- rutile GeO2 in P42/mnm, Mn on Ge's site, charge -1, spin 2, about D2h symmetry, nucleus: Ge with 6 O at 1.81 to 1.92 Å, 3.45 Å from the atom with the most spin, mean of 4 alike: r2SCAN on HSE06 geometries nuclear quadrupole coupling constant C_Q of ⁷³Ge 32.3 MHz, spin-up minus spin-down electron count in the atom's Voronoi cell 0.005 electrons